We ran HSE06 on In_Si at the PtSi(001)/Si(001) interface (impurity sheet density 0.84×10¹⁴ cm⁻²) (remark: an idealized interface; the same calculation in r2SCAN failed its lab check) and found that its total energy with the impurity replacing Si in the interior of Si minus that with it at the main interface site is 1.95 eV, its solute energy relative to the main interface site (Si site, third atomic layer on the Si side) is 1.40 eV, its energy change on moving the impurity from the main interface site to the Si site in the second atomic layer of PtSi is 0.00 eV and its site energy when replacing silicon in the interior of PtSi, with the main interface site taken as zero is 0.50 eV.